[DFT-HSE06] NiLaSrO4 (I4mm, No. 107), cobalt incorporated on the nickel sublattice, 1 of 5 replaced (remark: doubtful: it includes the strain energy of another functional's geometry): substitution energy = -0.72 eV
[DFT-HSE06] Ni2Cu (C2/c), (001) surface, 10.1 Å film (remark: doubtful: it includes the strain energy of another functional's geometry): surface energy = 1.14 J/m²
[r2SCAN+rVV10] Ga2CuAuLa (P4/nmm, No. 129): volume = 19.2 Å³ per atom
[vdW-DF3-opt2] ZnCN2 (R-3m), neutral Zn vacancy, 32-atom cell, from the pure elements (remark: doubtful: it includes the strain energy of another functional's geometry): formation energy = 3.43 eV
[DFT-PBEsol] CeCuOTe (P4/nmm): volume = 18.7 Å³ per atom
[DFT-r2SCAN] CrPO5 (Cc, No. 9): largest spin moment on one atom = 0.884 μB
[DFT-HSE06] Hf5Te4 (I4/m, No. 87), (101) face, 7.0 Å thick: work function = 3.84 eV
[BEEF-vdW] Zn2Au2La (I4/mmm, No. 139), (100) face, 8.2 Å thick: density of states within about 0.2 eV of the Fermi level = 0.627 states/eV per atom
[DFT-HSE06] Zr2Gd2O7 (Fd-3m, No. 227): calculated widest gap near the Fermi level = 4.483 eV, calculated gap between filled and empty levels = 4.483 eV, largest spin moment on one atom = 6.930 μB
[v2-sregTM] Bi3Te4 (R-3m, No. 166), sheet, 2L (remark: doubtful): density of states within about 0.2 eV of the Fermi level = 0.425 states/eV per atom
[DFT-PBEsol] Ga2MoTi3 (P4/mmm, No. 123), aluminum incorporated on the gallium sublattice, 1 of 8 replaced: substitution energy = 0.27 eV
[DFT-r2SCAN] Pt6CaB2 (P-31m, No. 162), neutral boron vacancy defect, 27-atom host supercell: density of states within about 0.4 eV of the Fermi level = 0.337 states/eV per atom
[vdW-DF2] AlGaIn6N8 (Cm, No. 8), neutral indium vacancy defect (site 4 of 6), 32-atom host supercell: calculated gap between filled and empty levels = 0.066 eV
[AM05] Mo3W2Nb2C7 (P3m1, No. 156): density of states within about 0.4 eV of the Fermi level = 0.376 states/eV per atom
[MACE-MPA-0+D3(BJ) (machine-learned potential)] AlGaNSb (Cc, No. 9), oxygen incorporated on the nitrogen sublattice, 1 of 8 replaced: substitution energy = -3.11 eV
[DFT-PBEsol] Zn2SiO5 (Imm2, No. 44), gallium incorporated on the silicon sublattice, 1 of 4 replaced: substitution energy = 4.93 eV
[DFT-r2SCAN] Au5Pd2Mg (Pbam, No. 55), nickel incorporated on the palladium sublattice, 1 of 8 replaced: substitution energy = 0.93 eV
[DFT-r2SCAN] In3Se4, neutral Se vacancy (6-fold site) in a sheet, 28-atom cell: height between the outermost atoms = 10.16 Å, mean outward shift of the defect site's first shell of neighbours = 0.021 Å, largest shift of a host atom = 0.292 Å
[DFT-PBEsol] CsPS3 (Immm, No. 71), antimony incorporated on the sulfur sublattice (5-fold site), 1 of 18 replaced: net spin moment of the cell = 1 μB, largest spin moment on one atom = 0.274 μB
[DFT-r2SCAN] Ni3PtY2Si4 (P-4m2, No. 115), lead incorporated on the silicon sublattice (site 1 of 3), 1 of 16 replaced: density of states within about 0.4 eV of the Fermi level = 0.455 states/eV per atom
[PBE0] CuSeO4 (P-1, No. 2): calculated widest gap near the Fermi level = 4.538 eV, calculated gap between filled and empty levels = 4.538 eV, largest spin moment on one atom = 0.784 μB; vs expt.: CuSeO4 (Pnma): ordered moment = 0.9 μB (for Cu, 7.2 K)
[DFT-PBEsol] Ti5Zr2N7 (I4/mmm, No. 139): density of states within about 0.4 eV of the Fermi level = 0.393 states/eV per atom
[DFT-r2SCAN] Ti2HfC2N (I4mm, No. 107), (110) face, 6.6 Å thick: work function = 3.49 eV
[PET-OMat-S (machine-learned potential)] MgMnIn4Se3S5 (Cm): transverse speed of sound in a polycrystal = 2.136 km/s, elastic Debye temperature = 246.9 K
[BEEF-vdW] RuNi2CaO6 (R3, No. 146), indium incorporated on the ruthenium sublattice, 1 of 4 replaced (remark: doubtful): density of states within about 0.4 eV of the Fermi level = 0.459 states/eV per atom, spin polarisation near the Fermi level = -11.38 %, net spin moment of the cell = 11.55 μB, largest spin moment on one atom = 1.527 μB
[r2SCAN+rVV10] ordered Si0.5Sn0.5 (I213, No. 199), (110) face, 10.1-Å-thick slab passivated with hydrogen: ionization energy = 4.59 eV
[BEEF-vdW] WRe4Ta2 (C2/m, No. 12) (remark: doubtful: it includes the strain energy of another functional's geometry): formation energy = -0.09 eV per atom
[LMBJ] K2LiCrF6 (Fm-3m), Na substituting for K, 1 in 8: net spin moment of the cell = 12 μB, largest spin moment on one atom = 2.716 μB
[DFT-HSE06] Ga5Co6Ge (Cmmm, No. 65), (010) face, 6.0 Å thick: calculated band gap = 0.00 eV
[DFT-r2SCAN] Co2CrTi (P4/mmm, No. 123), neutral chromium vacancy defect, 32-atom host supercell (remark: doubtful): mean outward shift of the defect site's first shell of neighbours = 0.039 Å, largest shift of a host atom = 0.083 Å
[PET-OMat-S (machine-learned potential)] Ga4Al3In3P4Sb6 (Cm): formation energy = -0.20 eV per atom
[MACE-MPA-0 (machine-learned potential)] Rh4Ir5CoLa2 (Immm, No. 71): highest zone-centre vibration of the computed cell = 220.7 cm⁻¹